compound, space group, case, theory, remark, result
CH3C/Co(0001), -, 0.85 nm² cell, r2SCAN+rVV10//rev-vdW-DF2, not checked against measurements; its magnetic state may differ from rev-vdW-DF2's, "average formation energy per adsorbate at a coverage of 10.6 nm⁻², relative to gas-phase CH4 and H2 2.21 eV"
reaction Ta((CH3)3CN)(N(CH3)2)(NH)* → Ta((CH3)3CN)(N(CH3)2)* + NH* on N-terminated ε-TaN(10-11), -, -, RPBE//rev-vdW-DF2, this method puts whole depositions too far uphill, reaction energy with each species adsorbed separately 0.47 eV
vapor-phase RhF2(OH) splitting into neutral RhF2 and OH fragments, -, -, CCSD(T)//ωB97X-D3(BJ), not checked against measurements, D_0 2.04 eV
SrCd2Ga2, #139, r2SCAN structure, LAK, -, Fermi velocity averaged over the Fermi surface 9.65 ×10⁵ m/s